According to HSE06 hybrid DFT, nitrogen substituting for oxygen adjacent to an interstitial lithium atom (N<sub>O</sub>–Li<sub>i</sub>) in monoclinic hafnium oxide (No. 14) (charge +1, spin 1/2, on the O site with 3 Hf at a mean 2.08 Å, about C1 symmetry, nucleus: Hf with 6 O at 2.07 to 2.23 Å, 1 N at 2.15 Å and 1 Li at 2.46 Å, 2.15 Å from the atom with the most spin) (remark: this charge is never the stable one; the isotropic part lacks core polarization) has an isotropic component of the ¹⁷⁷Hf hyperfine tensor of -16.5 MHz and a ¹⁷⁷Hf anisotropic hyperfine parameter b (A∥ = a + 2b) of -0.85 MHz.